First-principles data

## Ag3Cl6In2Li (space group C2)
DFT-r2SCAN results
average bond length from Li to its 5 closest atoms: 2.519 Å
average bond length from Ag to its 5 closest atoms: 2.687 Å